Simulation summary

Q: What does r2SCAN on HSE06 geometries give for the (Mo_In + V_In) complex in cubic In2O3 (q = +1, S = 1/2, 6-fold and 6-fold coordinated In sites with mean O–In distances of 2.18 and 2.19 Å, approximate C1 symmetry) (remark: this charge is never the stable one)?
A: The total net spin on indium atoms is -0.02 electrons, the total net spin on molybdenum atoms is 0.00 electrons and the total net spin on oxygen atoms is 1.02 electrons.

Q: What does hybrid DFT (HSE06) give for In_P in zinc-blende InP (F-43m, cubic) (q = +1, S = 3/2, approximately T_d symmetry)?
A: The total net spin on indium atoms is 1.99 electrons and the total net spin on phosphorus atoms is 1.01 electrons.